With r²SCAN+rVV10, we obtain for Cm(NO3)(SO4)·3H2O (P2_1/m) a closest H–O contact distance of 0.97 Å, a closest N–O contact distance of 1.23 Å, a closest S–O contact distance of 1.47 Å and a Cm–O nearest-neighbor distance of 2.40 Å. With DFT (r2SCAN), we obtain for U2Co3Si5 (Ibam) a closest Co–Si contact distance of 2.26 Å and a closest U–Si contact distance of 2.80 Å. Calculations on Sc5As2Te2 (Cmce) with DFT (r2SCAN) yield a closest Sc–As contact distance of 2.72 Å and a closest Sc–Te contact distance of 2.89 Å. Calculations on Ba2PdPaO6 (P4/mmm) with DFT (r2SCAN) yield a closest Pd–O contact distance of 2.04 Å, a closest Pa–O contact distance of 2.13 Å and a closest Ba–O contact distance of 2.77 Å. Calculations on Rb2PoTe3O12 (R-3m) with DFT (r2SCAN) yield a closest Te–O contact distance of 1.89 Å, a closest Po–O contact distance of 2.21 Å and a closest Rb–O contact distance of 3.17 Å. Calculations on Mg3MnO4 (Pmmm) with r²SCAN+U yield a closest Mg–O contact distance of 2.08 Å and a closest Mn–O contact distance of 2.14 Å. With r²SCAN+rVV10, we obtain for La6BiSb5 (C2/m) a closest La–Sb contact distance of 3.25 Å and a closest La–Bi contact distance of 3.30 Å. Calculations on AgP4N7 (Pmn2_1) with DFT (r2SCAN) yield a closest P–N contact distance of 1.58 Å and a closest Ag–N contact distance of 2.42 Å.